First-principles data

Cr2Ti3NbN6 (P3m1) / DFT-PBEsol (remark: doubtful: the cell isn't fully relaxed) / density of states N(E) averaged over approximately E_F ± 0.4 eV 0.468 states/eV per atom / degree of spin polarisation around E_F 9.49 % / largest local magnetic moment (spin contribution) 2.009 Bohr magnetons
Ca2CoPt3Si4 (P-4m2), neutral Co-on-Si antisite (site 2 of 3), 30-atom cell / r2SCAN+rVV10 / density of states N(E) averaged over approximately E_F ± 0.4 eV 0.475 states/eV per atom / degree of spin polarisation around E_F -2.59 % / largest local magnetic moment (spin contribution) 1.952 Bohr magnetons
Ti2GaC MAX phase (P6_3/mmc), C-site N, 1 of 8 replaced / hybrid DFT (HSE06) / density of states N(E) averaged over approximately E_F ± 0.4 eV 0.256 states/eV per atom
Y2Zn6Ge3 (P31m), neutral Ge interstitial, 33-site supercell / DFT (LDA) / density of states N(E) averaged over approximately E_F ± 0.4 eV 0.237 states/eV per atom
Zr3Ir2NiZnAl2 (Cm) / r2SCAN+SOC / density of states N(E) averaged over approximately E_F ± 0.4 eV 0.539 states/eV per atom
Ba2MgAg3Sn4 (C222) / OFR2 / density of states N(E) averaged over approximately E_F ± 0.4 eV 0.426 states/eV per atom
ordered UMo0.5W0.5B4 (Amm2) / DFT-PBEsol / density of states N(E) averaged over approximately E_F ± 0.4 eV 0.811 states/eV per atom / alloy formation enthalpy from the Cmmm parent compounds UMoB4 and UWB4 -0.387 meV per atom
B2 PdIn, Pd-site Mn, 1 of 16 replaced / r2SCAN+rVV10 / density of states N(E) averaged over approximately E_F ± 0.4 eV 0.352 states/eV per atom / degree of spin polarisation around E_F -10.94 % / largest local magnetic moment (spin contribution) 3.940 Bohr magnetons
Nb3Ru (Fm-3m), neutral interstitial C, 32-site supercell / DFT (r2SCAN) / density of states N(E) averaged over approximately E_F ± 0.4 eV 0.578 states/eV per atom
YAu2Al4Si (P4/nmm) / DFT (LDA) / density of states N(E) averaged over approximately E_F ± 0.4 eV 0.236 states/eV per atom
Ag15In4Bi (P4/mmm), neutral In vacancy (site 2 of 2), 40-site supercell / DFT (r2SCAN) / density of states N(E) averaged over approximately E_F ± 0.4 eV 0.300 states/eV per atom
Pd2Ge (I4/mmm), neutral Ge vacancy, 24-site supercell / DFT-PBEsol / density of states N(E) averaged over approximately E_F ± 0.4 eV 0.321 states/eV per atom